DFT (r2SCAN) predicts that monoclinic MgGe$_{2}$O$_{5}$ [C2/c, No. 15] has an electron mass (at 10° from a) of 0.34 m_e and an electron mass (across that direction) of 0.33 m_e.
r²SCAN+rVV10 predicts that triclinic C$_{16}$H$_{11}$N$_{4}$O$_{3}$Re [P-1, No. 2] has an electron mass (along [101]) of 4.8 m_e and an electron mass (at 23° from a) of 31 m_e.
r²SCAN+rVV10 gives monoclinic C$_{10}$H$_{8}$HgI$_{2}$N$_{2}$S$_{2}$ [C2/c, No. 15] an electron mass (normal to the bc plane) of 1.2 m_e, an electron mass (along c) of 5.8 m_e and an electron mass (along b) of 6.6 m_e.
r²SCAN+rVV10 predicts that PbTcI6 [C2/m] has an electron mass (along b) of 5.1 m_e, an electron mass (at 11° from c) of 6.1 m_e and an electron mass (at 11° from the normal to the bc plane) of 9.0 m_e.
r²SCAN+rVV10 predicts that tetragonal PH$_{4}$Cl [P4/nmm, No. 129] has an electron mass (in the ab plane) of 0.47 m_e and an electron mass (along c) of 0.59 m_e.
r²SCAN+rVV10 gives KNa2Ag3Cl6 [C2/m] an electron mass (at 11° from [101]) of 0.37 m_e, an electron mass (along b) of 0.38 m_e and an electron mass (at 26° from c) of 0.40 m_e.
r²SCAN+rVV10 predicts that triclinic C$_{15}$H$_{18}$N$_{2}$O$_{4}$ [P-1, No. 2] has an electron mass (at 8° from the normal to the ab plane) of 2.5 m_e, an electron mass (at 7° from b) of 11 m_e and an electron mass (at 3° from the normal to the bc plane) of 41 m_e.
r²SCAN+rVV10 gives K2SeS5 [P1] an electron mass (at 21° from [01−1]) of 0.74 m_e, an electron mass (at 17° from [110]) of 2.0 m_e and an electron mass (at 24° from [10−1]) of 3.0 m_e.
r²SCAN+rVV10 gives CsNpTeSe [R3m] an electron mass (in the ab plane) of 0.45 m_e and an electron mass (along c) of 1.4 m_e.
DFT (r2SCAN) predicts that monoclinic AlLaO$_{3}$ [C2/c, No. 15] has an electron mass (at 4° from the normal to the ab plane) of 2.3 m_e, an electron mass (at 4° from a) of 5.8 m_e and an electron mass (along b) of 5.8 m_e.
DFT (r2SCAN) gives hexagonal CdBiAgF$_{6}$ [P-6, No. 174] an electron mass (in the ab plane) of 1.5 m_e and an electron mass (along c) of 0.75 m_e.
r²SCAN+rVV10 predicts that trigonal RhHgCsCl$_{6}$ [P312, No. 149] has an electron mass (in the ab plane) of 7.3 m_e and an electron mass (along c) of 8.8 m_e.
r²SCAN+rVV10 predicts that monoclinic CeTl$_{2}$GeS$_{4}$ [P2/m, No. 10] has an electron mass (along b) of 7.8 m_e and an electron mass (at 2° from [101]) of 20 m_e.
DFT (r2SCAN) gives tetragonal Au$_{2}$MgO$_{4}$ [I4$_{1}$/a, No. 88] an electron mass (in the ab plane) of 3.6 m_e and an electron mass (along c) of 4.4 m_e.
r²SCAN+rVV10 gives C6H12O14P2Zn [P-1] an electron mass (at 3° from a) of 1.5 m_e and an electron mass (at 5° from the normal to the ac plane) of 14 m_e.
r²SCAN+rVV10 gives triclinic C$_{32}$H$_{28}$Cl$_{2}$CuN$_{4}$O$_{2}$ [P-1, No. 2] an electron mass (at 9° from a) of 4.6 m_e, an electron mass (at 17° from [011]) of 19 m_e and an electron mass (at 19° from [01−1]) of 29 m_e.
r²SCAN+rVV10 gives C6H16I2N2Pt [C2/c] an electron mass (at 13° from [101]) of 0.84 m_e, an electron mass (along b) of 1.2 m_e and an electron mass (at 3° from [10−1]) of 11 m_e.
DFT (r2SCAN) predicts that Pm3AuO6 [P-1] has an electron mass (at 6° from b) of 0.86 m_e and an electron mass (at 7° from a) of 2.6 m_e.
DFT (r2SCAN) predicts that Cd2Ti3O8 [C2/m] has an electron mass (along b) of 1.1 m_e, an electron mass (at 2° from c) of 1.6 m_e and an electron mass (at 2° from the normal to the bc plane) of 8.9 m_e.
r²SCAN+rVV10 predicts that PbIn2ThTe4 [P2/m] has an electron mass (along b) of 0.39 m_e, an electron mass (along [101]) of 2.1 m_e and an electron mass (at 3° from [10−1]) of 44 m_e.
r²SCAN+U predicts that orthorhombic Na$_{2}$UO$_{5}$B [Cmcm, No. 63] has an electron mass (along c) of 3.9 m_e and an electron mass (along b) of 9.1 m_e.
r²SCAN+rVV10 predicts that rhombohedral Ac$_{3}$NdCs$_{4}$S$_{8}$ [R-3m, No. 166] has an electron mass (in the ab plane) of 0.58 m_e and an electron mass (along c) of 0.65 m_e.
r²SCAN+U gives triclinic Li$_{3}$Co$_{3}$P$_{4}$O$_{16}$ [P1, No. 1] an electron mass (at 15° from the normal to the bc plane) of 12 m_e, an electron mass (at 23° from b) of 21 m_e and an electron mass (at 18° from the normal to the ab plane) of 37 m_e.
r²SCAN+rVV10 predicts that K2TiI2Br4 [C2/m, monoclinic] has an electron mass (normal to the bc plane) of 1.8 m_e, an electron mass (along c) of 3.9 m_e and an electron mass (along b) of 4.0 m_e.